Calculations on Se on O's site in monoclinic HfO2 in P21/c (charge +3, spin 1/2, on the O site with 3 Hf at a mean 2.08 Å, about C1 symmetry) with PBEsol on HSE06 geometries (remark: this charge is never the stable one) yield a net spin on all the Hf atoms of 0.07 electrons, a net spin on all the O atoms of 0.51 electrons and a net spin on all the Se atoms of 0.42 electrons.